Simulation summary

With DFT-r2SCAN, we obtain for LiAgF2 (space group R-3m) (-3% uniaxial strain along [1-100]) a theoretical E_g of 2.13 eV.

With DFT-PBE, we obtain for Ta3Nb (space group Cmmm) an average volume per atom of 18.3 Å^3/atom.

Calculations on CrVO3 (space group R3c) (+1.5% shear strain between [1-100] and [11-20]) with DFT-PBE yield a net magnetization of 0.20 μB/atom.

Calculations on MnCoPtNi (space group Pmmm, no. 47) ((100)-plane biaxial strain: -1.5%) with DFT-PBEsol yield an a of 3.640 Å, a b-axis length of 3.562 Å, a lattice constant c of 3.624 Å, a ρ_calc of 12.99 g/cm³, an avg. NN distance r_NN of 2.541 Å and a shortest center-to-vertex distance in the Pt coordination polyhedron of 2.541 Å.

With DFT-r2SCAN, we obtain for cubic double perovskite MgSr₂TeO₆ an electron effective mass m* of 0.40 m_0.

Calculations on CdBe3S2Se2 (space group P3m1) (at 8 GPa) with DFT-PBE yield a bulk modulus of 99 GPa.

With MACE-MPA-0 (machine-learned potential), we obtain for Cu₃NbSe₂S₂ (space group Cmm2, no. 35) ((001)-plane biaxial strain: +0.5%) an average volume per atom of 22.6 Å^3/atom.

Calculations on CsCl-type ruthenium monosilicide (space group Pm3̄m, no. 221) with DFT (LDA) yield a bulk modulus of 287 GPa.